{"compound": "orthorhombic V2MoO8(010) grown on rhombohedral MoS2(0001)", "method": "r2SCAN+rVV10 with HSE06 band edges", "valence offset (film less substrate) [eV]": -1.97, "conduction offset (film less substrate) [eV]": -1.43}
{"compound": "pyrite-type PtAs2(100) grown on orthorhombic Zn2SnO4(001) [spinel (100)]", "method": "r2SCAN+rVV10 with HSE06 band edges", "valence offset (film less substrate) [eV]": 2.21}
{"compound": "orthorhombic RuGa2(111) grown on palmierite-type Ba3V2O8(01-12)", "method": "r2SCAN+rVV10 with HSE06 band edges", "valence offset (film less substrate) [eV]": 4.52, "conduction offset (film less substrate) [eV]": -0.23}
{"compound": "tetragonal ZnGeP2(100) grown on PbFCl-type CaHBr(001)", "method": "r2SCAN+rVV10 with HSE06 band edges", "valence offset (film less substrate) [eV]": 1.53, "conduction offset (film less substrate) [eV]": -1.76}
{"compound": "cubic GaSb(110) grown on tetragonal AlInAs2(100) [zincblende (110)]", "method": "r2SCAN+rVV10", "remark": "not checked against measurements", "valence offset (film less substrate) [eV]": 0.86, "conduction offset (film less substrate) [eV]": 0.02}
{"compound": "tetragonal SrHBr(001) grown on MoSi2-type OsAl2(001)", "method": "r2SCAN+rVV10 with HSE06 band edges", "valence offset (film less substrate) [eV]": -2.97, "conduction offset (film less substrate) [eV]": 0.77}
{"compound": "cubic InP(110) grown on cubic CdSe(110), fit 2", "method": "r2SCAN+rVV10 with HSE06 band edges", "remark": "this method missed its lab check", "valence offset (film less substrate) [eV]": 0.43, "conduction offset (film less substrate) [eV]": 0.42}
{"compound": "tetragonal MgSiAs2(001) grown on zinc-blende BeTe(100), fit 2", "method": "r2SCAN+rVV10 with dielectric-dependent hybrid r2SCAN band edges", "remark": "not checked against measurements", "valence offset (film less substrate) [eV]": -0.38, "conduction offset (film less substrate) [eV]": -1.12}
{"compound": "rhombohedral BaTiF6(01-12) grown on chalcopyrite AgAlTe2(110)", "method": "r2SCAN+rVV10 with HSE06 band edges", "valence offset (film less substrate) [eV]": -6.06, "conduction offset (film less substrate) [eV]": -1.39}
{"compound": "R3m MoS2(0001) on P-3m1 Ba3MgNb2O9(0001)", "method": "r2SCAN+rVV10 with HSE06 band edges", "valence offset (film less substrate) [eV]": -0.04, "conduction offset (film less substrate) [eV]": -2.89}
{"compound": "monoclinic Ga2O3(100) grown on cubic CdS(100)", "method": "r2SCAN+rVV10 with HSE06 band edges", "valence offset (film less substrate) [eV]": -1.91, "conduction offset (film less substrate) [eV]": 0.15}
{"compound": "orthorhombic PbO(100) grown on cubic CdSe(110)", "method": "r2SCAN+rVV10 with HSE06 band edges", "valence offset (film less substrate) [eV]": 0.49, "conduction offset (film less substrate) [eV]": 2.00}
{"compound": "orthorhombic MgGeN2(100) grown on trigonal ZrS2(0001)", "method": "r2SCAN+rVV10 with HSE06 band edges", "valence offset (film less substrate) [eV]": -0.34, "conduction offset (film less substrate) [eV]": 2.16}
{"compound": "F-43m AlP(110) on Pnma SrIn2O4(001)", "method": "r2SCAN+rVV10 with HSE06 band edges", "valence offset (film less substrate) [eV]": 1.79, "conduction offset (film less substrate) [eV]": 0.57}
{"compound": "tetragonal AlInP2(001) [zincblende (100)] grown on tetragonal ZnGeAs2(100), fit 3", "method": "HSE06", "remark": "not checked against measurements", "valence offset (film less substrate) [eV]": -0.71, "conduction offset (film less substrate) [eV]": 0.43}
{"compound": "P63mc InN(11-20) on F-43m GaAs(110)", "method": "HSE06", "remark": "this method missed its lab check", "valence offset (film less substrate) [eV]": -0.84, "conduction offset (film less substrate) [eV]": -1.50, "measured": "the interface of InN with GaAs: valence band offset = 0.94 eV (in size, (111) face, InN on GaAs(111), type II, photoemission), conduction band offset = 1.66 eV (in size, (111) face, InN on GaAs(111), type II, photoemission)"}
{"compound": "orthorhombic Cs2P3(111) grown on InSe(0001) [P63/mmc]", "method": "r2SCAN+rVV10 with HSE06 band edges", "valence offset (film less substrate) [eV]": 1.29, "conduction offset (film less substrate) [eV]": 1.56}
{"compound": "F-43m ZnSe(110) on F-43m ZnS(110)", "method": "r2SCAN+rVV10", "valence offset (film less substrate) [eV]": 0.60}
{"compound": "SiO2(001) [P41212] grown on β-NaN3(01-12)", "method": "r2SCAN+rVV10 with HSE06 band edges", "valence offset (film less substrate) [eV]": -2.18, "conduction offset (film less substrate) [eV]": 0.14}
{"compound": "tetragonal CuGaSe2(110) grown on tetragonal AlGaAs2(112) [zincblende (110)], fit 2", "method": "r2SCAN+rVV10 with dielectric-dependent hybrid r2SCAN band edges", "remark": "not checked against measurements", "valence offset (film less substrate) [eV]": 0.09, "conduction offset (film less substrate) [eV]": -0.45}
{"compound": "F-43m CdS(100) on F-43m InP(100), fit 2", "method": "r2SCAN+rVV10 with HSE06 band edges", "valence offset (film less substrate) [eV]": -0.59, "measured": "the interface of InP with CdS: valence band offset = 0.77 eV (in size, (100) face, crystalline CdS on InP(100), photoemission)"}
{"compound": "trigonal CaZn2As2(0001) grown on rhombohedral CdCN2(01-12)", "method": "r2SCAN+rVV10 with HSE06 band edges", "valence offset (film less substrate) [eV]": 1.95, "conduction offset (film less substrate) [eV]": -0.44}
{"compound": "hexagonal AlN(10-10) grown on tetragonal K2PtCl4(111)", "method": "r2SCAN+rVV10 with HSE06 band edges", "valence offset (film less substrate) [eV]": -0.44, "conduction offset (film less substrate) [eV]": 2.13}
{"compound": "tetragonal MgSiAs2(110) grown on tetragonal AgAlSe2(110)", "method": "HSE06", "remark": "not checked against measurements", "valence offset (film less substrate) [eV]": 0.63, "conduction offset (film less substrate) [eV]": 0.07}